{"compound": "Sr2BiAlO6", "space_group": "No. 87", "method": "DFT-r2SCAN", "in-plane (ab) hole effective mass [m_e]": 3.0, "hole mass parallel to the c-axis [m_e]": 1.0}
{"compound": "Zr2TiPt4Sb4", "space_group": "No. 121", "method": "DFT-r2SCAN", "in-plane (ab) hole effective mass [m_e]": 0.33}
{"compound": "BaSmFe2O5", "space_group": "No. 123", "method": "r2SCAN+U", "in-plane (ab) hole effective mass [m_e]": 3.5, "hole mass parallel to the c-axis [m_e]": 0.85}
{"compound": "Ba4InNbO8", "space_group": "Cmmm", "method": "DFT-r2SCAN", "a-axis hole effective mass [m_e]": 1.7, "hole mass parallel to the c-axis [m_e]": 2.5, "hole mass along the b-axis [m_e]": 3.2}
{"compound": "TlPaGeO5", "space_group": "No. 15", "method": "DFT-r2SCAN", "effective hole mass 16° away from the [101] direction [m_e]": 1.2, "hole mass along the b-axis [m_e]": 1.6, "effective hole mass 11° away from the [10−1] direction [m_e]": 3.6}
{"compound": "Li2TaNbRu2Ge2", "space_group": "No. 115", "method": "DFT-r2SCAN", "in-plane (ab) hole effective mass [m_e]": 0.65, "hole mass parallel to the c-axis [m_e]": 0.62}
{"compound": "K2PS5", "space_group": "No. 2", "method": "r2SCAN+rVV10", "effective hole mass 11° away from the [1−1−1] direction [m_e]": 1.5, "effective mass of holes at 24° to the ac-plane normal [m_e]": 1.6, "m* of holes at 21° from the a-axis [m_e]": 3.8}
{"compound": "Cs2ReH9", "space_group": "P-62m", "method": "DFT-r2SCAN", "in-plane (ab) hole effective mass [m_e]": 26, "hole mass parallel to the c-axis [m_e]": 8.4}
{"compound": "γ-dicalcium silicate", "method": "DFT-r2SCAN", "hole mass along the b-axis [m_e]": 2.1, "hole mass parallel to the c-axis [m_e]": 6.8, "a-axis hole effective mass [m_e]": 20}
{"compound": "Cs2TiTeS2", "space_group": "No. 63", "method": "r2SCAN+rVV10", "hole mass along the b-axis [m_e]": 0.48, "hole mass parallel to the c-axis [m_e]": 0.84, "a-axis hole effective mass [m_e]": 12}
{"compound": "Cs3KHg2F8", "space_group": "No. 164", "method": "DFT-r2SCAN", "in-plane (ab) hole effective mass [m_e]": 6.8, "hole mass parallel to the c-axis [m_e]": 11}
{"compound": "SCBO", "space_group": "No. 121", "method": "DFT-r2SCAN", "in-plane (ab) hole effective mass [m_e]": 19}
{"compound": "AsP2BrO8", "space_group": "No. 12", "method": "DFT-r2SCAN", "effective hole mass 19° away from the [101] direction [m_e]": 3.1, "hole mass along the b-axis [m_e]": 3.9, "effective hole mass 14° away from the [10−1] direction [m_e]": 19}
{"compound": "C26H34O8", "space_group": "No. 1", "method": "r2SCAN+rVV10", "hole eff. mass (11° from bc-plane normal) [m_e]": 16, "hole effective mass at 9° from the b axis [m_e]": 30}
{"compound": "Na2GeSiS4", "space_group": "No. 31", "method": "DFT-r2SCAN", "a-axis hole effective mass [m_e]": 0.24, "hole mass along the b-axis [m_e]": 3.6, "hole mass parallel to the c-axis [m_e]": 11}
{"compound": "CaBiVO5", "space_group": "No. 61", "method": "DFT-r2SCAN", "a-axis hole effective mass [m_e]": 4.8, "hole mass along the b-axis [m_e]": 7.1, "hole mass parallel to the c-axis [m_e]": 11}
{"compound": "ScGaS3", "space_group": "No. 62", "method": "DFT-r2SCAN", "hole mass along the b-axis [m_e]": 0.57, "a-axis hole effective mass [m_e]": 3.5, "hole mass parallel to the c-axis [m_e]": 5.2}
{"compound": "NiNp3O10", "space_group": "P-1", "method": "DFT-r2SCAN", "effective hole mass 22° away from the [1−10] direction [m_e]": 49}
{"compound": "Ba3In2(PO4)4", "space_group": "No. 14", "method": "DFT-r2SCAN", "hole mass along the b-axis [m_e]": 6.7, "effective hole mass 4° away from the [10−1] direction [m_e]": 12, "hole effective mass along [101] [m_e]": 17}
{"compound": "Np2H2BrCl3", "space_group": "No. 6", "method": "r2SCAN+rVV10", "hole mass along the b-axis [m_e]": 4.4}
{"compound": "C14H15N3O4", "space_group": "No. 2", "method": "r2SCAN+rVV10", "hole effective mass at 2° from the b axis [m_e]": 0.73, "mh* (10° from c) [m_e]": 25}
{"compound": "C14H11F2N3S", "space_group": "No. 2", "method": "r2SCAN+rVV10", "hole effective mass at 5° from the b axis [m_e]": 21, "hole eff. mass (8° from bc-plane normal) [m_e]": 30}
{"compound": "titanium oxyfluoride", "space_group": "No. 123", "method": "DFT-r2SCAN", "in-plane (ab) hole effective mass [m_e]": 3.2, "hole mass parallel to the c-axis [m_e]": 0.43}
{"compound": "C5H12Br3Cu2N", "space_group": "No. 2", "method": "r2SCAN+rVV10", "effective hole mass 4° away from the [1−10] direction [m_e]": 6.6, "effective hole mass 11° away from the [110] direction [m_e]": 23}